Computed values

* Ca3 O6 Ru1 [No. 148]: DFT (r2SCAN) (remark: may be too low, without LO-TO splitting) phonon cut-off frequency ν$_{max}$ 710 1/cm